HISS run on W_In-H complex near the amorphous Al₂O₃/bixbyite In₂O₃(001) interface, 3.7 Å into the bixbyite In2O3 from interface 1 (remark: one site in one model; one charge is only metastable; the passivant doesn't stay bonded at the defect; the same calculation in HSE06 missed its lab check) finished: +2/+1 thermodynamic transition level with respect to the VBM of bixbyite In₂O₃ = 4.05 eV